Computed values

* Ag3SbTe4 (No. 12): MS0 density of states within about 0.4 eV of the Fermi level 0.393 states/eV per atom
* AuI (C2/m): PBEsol+D3(BJ)-ATM lowest optical phonon at the zone centre (negative if imaginary) 11.36 cm⁻¹
* Ta3Pd (Pm-3n): DFT-PBEsol density of states within about 0.2 eV of the Fermi level 1.054 states/eV per atom
* GeSc2Te4 (No. 166): rVV10 density of states within about 0.2 eV of the Fermi level 1.120 states/eV per atom
* Ti3TaRu4 (P4/mmm): DFT-r2SCAN density of states within about 0.2 eV of the Fermi level 0.382 states/eV per atom
* Mg2SiO4 (P-3m1), +3.6% uniaxial strain along [11-20], other dimensions held: r2SCANh calculated band gap 6.26 eV [measured: unstrained Mg2SiO4 (forsterite, Pnma): optical gap = 7.5 eV (single crystal, onset of absorption, possibly excitonic, band gap may be higher, optical transmission)]
* AlGa3N2P2 (No. 139): DFT-HSE06 density of states within about 0.4 eV of the Fermi level 0.250 states/eV per atom, highest zone-centre vibration of the computed cell 450.6 cm⁻¹
* BiNa2O6Ta (No. 146), +1.6% biaxial strain in the (10-10) plane: DFT-HSE06 calculated band gap 2.50 eV